Calculated properties

Calculations on an O atom (bonded to 1 Si at 1.65 Å, 1 Hf at 2.08 Å and 1 Zr at 2.33 Å; 2.2 Å from the defect's centre; 0.3 Å into the amorphous SiO2 from the SiO2/Hf0.5Zr0.5O2 interface nearest the channel's lower face) at an O vacancy (charge +1; spin moment 1 μB; 0.1 Å into the amorphous SiO2 from the SiO2/Hf0.5Zr0.5O2 interface nearest the channel's lower face) in a stack of Si(001)/SiO₂/Hf₀.₅Zr₀.₅O₂ stack with HSE06 (remark: one small model of the interface) yield a net charge on O from ground-state IAO population analysis of -0.85 e.
Calculations on an O atom (bonded to 1 Si at 1.53 Å; 0.0 Å from the defect's centre; 5.4 Å into the amorphous SiO2 from the interface) at an O dangling bond (backed by one Si) (charge -1; 5.4 Å into the amorphous SiO2 from the interface) in a stack of (001)Si/SiO₂ structure at 1.5% equibiaxial compressive strain with HSE06 (remark: one small model of the interface) yield a net charge on O from ground-state IAO population analysis of -1.06 e.
With HSE06, we obtain for an O atom (bonded to 2 Si at 1.62 to 1.63 Å with an angle of 151°; 2.3 Å from the defect's centre; 0.3 Å into the amorphous Si4O5N2 from the interface) at interstitial H (charge +1; 1.3 Å into the Si from the interface) in a stack of Si₄O₅N₂-on-silicon system with (001) substrate orientation (remark: one small model of the interface) a net charge on O from ground-state IAO population analysis of -0.89 e.
Calculations on an O atom (bonded to 3 Al at 1.78 to 1.83 Å; 2.5 Å from the defect's centre; 0.6 Å into the amorphous Al2O3 from the interface) at interstitial H (charge -1; 1.4 Å into the amorphous SiO2 from the interface) in a stack of amorphous Al₂O₃ on an amorphous SiO₂ substrate with HSE06 (remark: one small model of the interface) yield a net charge on O from ground-state IAO population analysis of -0.92 e.